formula; system; method; remark; quadrupole coupling C_Q of ⁷¹Ga [MHz]; field-gradient asymmetry η
amorphous InGaZnO4 cooled from the melt at 3 K/ps; "Ga atom (bonded to 5 O; 2.90 Å from the defect) at an O vacancy (charge 0; the missing O was bonded to 3 In; nearest metals In at 1.7 Å, In at 2.1 Å, In at 2.4 Å, Ga at 2.9 Å and Ga at 3.5 Å)"; r2SCAN meta-GGA; "such values missed their lab check; a learned potential made the glass"; -13.8; 0.68